the gas-phase oxidative addition Rh(C2H4)2(acac) + CH3CH2I → Rh(C2H4)2(C2H5)(acac)I, acac: acetylacetonate by ωB97X-D3(BJ) -> Rh Hirshfeld charge (first reactant) 0.36 e, length of the carbon–iodine bond that reacts in the second reactant 2.13 angstrom, Mayer bond order of the reacting C-I bond in the second reactant 1.03, Hirshfeld charge of the reacting C atom in the second reactant -0.08 e
gas-phase oxidative addition Rh(MeCp) + SiH4 → RhH(MeCp)(SiH3) by ωB97X-D3(BJ) -> Rh Hirshfeld charge (first reactant) 0.23 e, length of the silicon–hydrogen bond that reacts in the second reactant 1.48 angstrom, Mayer bond order of the reacting Si-H bond in the second reactant 0.96, Hirshfeld partial charge on the Si atom of the second reactant 0.29 e
the gas-phase oxidative addition Rh(EtCp)(CO) + HBr → RhH(EtCp)Br(CO) by ωB97X-D3(BJ) -> Rh Hirshfeld charge (first reactant) 0.21 e, length of the bromine–hydrogen bond that reacts in the second reactant 1.42 angstrom, Mayer bond order of the reacting Br-H bond in the second reactant 0.99, Hirshfeld partial charge on the Br atom of the second reactant -0.10 e